DFT results

A (100) slab of rhodium telluride RhTe [P2₁/c, no. 14] was studied in r2SCAN+rVV10, where its γ_surf equals 0.74 J/m².
A (103) slab of La₃CoGa₂ intermetallic [P4/mmm, no. 123] was studied in DFT (r2SCAN), where its γ_surf equals 0.92 J/m².
Within DFT (r2SCAN), a (111) slab of beryllium rhodium oxide BeRh₂O₄ [Fd-3m, no. 227] is found to have a γ_surf of 1.58 J/m².
The (20-1) surface of VO(AsO4) [P21/c] was studied in r2SCAN+rVV10, where its γ_surf equals 0.78 J/m².
Within r2SCAN+rVV10, a (11-1) slab of VO(NO₃)₃ [P2₁/c, no. 14] is found to have a γ_surf of 0.13 J/m².
The (11-20) surface of MnGa2O4 [R-3] was studied in r2SCAN+U, where its γ_surf equals 1.07 J/m².
A (100) slab of ordered W₀.₅Mo₀.₅O₃ [P2₁/c, no. 14] was studied in DFT (r2SCAN) (remark: perhaps lowered by a distortion), where its γ_surf equals 0.54 J/m².
Within r2SCAN+rVV10, a (011) slab of rubidium cadmium oxide Rb₂CdO₂ [Pbcn, no. 60] is found to have a γ_surf of 0.58 J/m².
Within DFT (r2SCAN), a (001) slab of ordered Cs₀.₅Rb₀.₅Sc₃Hf₂N₆ [P2/m, no. 10] is found to have a γ_surf of 0.25 J/m².
Within DFT (r2SCAN), the (001) surface of Rb4La4Ta6ReSbO28 [P1] is found to have a γ_surf of 0.28 J/m².
Within DFT (r2SCAN), the (010) surface of Nb2AuN [Cmcm] is found to have a γ_surf of 1.74 J/m².
A (010) slab of Li₁₂Nb₂Sb₂O₁₅(O₂) [Cm, no. 8] was studied in DFT (r2SCAN), where its γ_surf equals 0.94 J/m².
A (110) slab of MnGa₃Nb₁₁WO₃₆ [P1, no. 1] was studied in DFT (r2SCAN), where its γ_surf equals 0.72 J/m².
The (001) surface of Ag2HgGeS4 [I-42m] was studied in DFT (r2SCAN), where its γ_surf equals 0.30 J/m².
A (116) slab of CsBaCaH₃S [I4mm, no. 107] was studied in DFT (r2SCAN), where its γ_surf equals 0.42 J/m².
A (111) slab of copper tantalum telluride Cu₃TaTe₄ [P-43m, no. 215] was studied in r2SCAN+rVV10 (remark: may be polar), where its γ_surf equals 0.76 J/m².
Within r2SCAN+rVV10, the (01-13) surface of Sc4Zr9S24 [P-3m1] is found to have a γ_surf of 0.78 J/m².
Within DFT (r2SCAN), a (33-1) slab of CsRb₁₁(OCN)₁₂ [C2, no. 5] is found to have a γ_surf of 0.19 J/m².
Within DFT (r2SCAN), a (111) slab of Sc₂Co₃Al₉ intermetallic [C2/c, no. 15] (treated as non-magnetic) is found to have a γ_surf of 2.01 J/m².
Within DFT (r2SCAN), a (112) slab of magnesium molybdenum oxide MgMoO₃ [P-1, no. 2] is found to have a γ_surf of 1.33 J/m².
Within r2SCAN+rVV10, the (211) surface of Pt9As8 [Fm-3m] is found to have a γ_surf of 1.19 J/m².
A (100) slab of ordered BeGeAs₁.₅P₀.₅ [C2, no. 5] was studied in DFT (r2SCAN), where its γ_surf equals 1.06 J/m².
A (010) slab of LiRhAl₂ intermetallic [Cmcm, no. 63] was studied in DFT (r2SCAN), where its γ_surf equals 1.24 J/m².
The (1-12) surface of Pb7SnTe8 [P-1] was studied in r2SCAN+rVV10, where its γ_surf equals 0.32 J/m².